1. amorphous In-Ga-Zn oxide (In:Ga:Zn = 1:4:1), O atom (bonded to 3 Ga; 2.98 Å from the defect) at an O vacancy (charge 0; the missing O was bonded to 1 In and 2 Ga; nearest metals In at 1.1 Å, Ga at 1.5 Å, Ga at 3.2 Å, Ga at 3.3 Å and Ga at 3.4 Å): r²SCAN (remark: such values missed their lab check; a learned potential made the glass; includes a lasting rearrangement of the glass) quadrupole coupling C_Q of ¹⁷O 6.64 MHz, field-gradient asymmetry η 0.15